We ran ωB97X-D3(BJ) on the transition state of the gas-phase ligand exchange RhF6 + SiCl4 → RhClF5 + SiCl3F (quartet path, step 2 of 2) and found that its Rh–F separation for the bond that undergoes scission in the reaction is 2.67 Å, its Mayer bond index of the Rh-F bond that the reaction cleaves is 0.10, its Si–Cl separation for the bond that undergoes scission in the reaction is 4.50 Å, its Mayer bond index of the Si-Cl bond that the reaction cleaves is 0.00, its d(Rh–Cl) for the bond formed by the reaction is 3.10 Å and its Rh-Cl MBO (bond formed on reaction) is 0.18.
When a reaction intermediate of RhF6 + SiH2I2 → RhF5I + SiH2FI (ligand exchange, gas phase) (quartet, whose only reacting bonds are the old Rh-F and the new Si-F) is calculated with ωB97X-D3(BJ), the Rh–F separation for the bond that undergoes scission in the reaction is 2.15 Å, the Mayer bond index of the Rh-F bond that the reaction cleaves is 0.22, the Si–I separation for the bond that undergoes scission in the reaction is 6.13 Å, the Mayer bond index of the Si-I bond that the reaction cleaves is 0.00, the d(Rh–I) for the bond formed by the reaction is 3.36 Å and the Rh-I MBO (bond formed on reaction) is 0.03.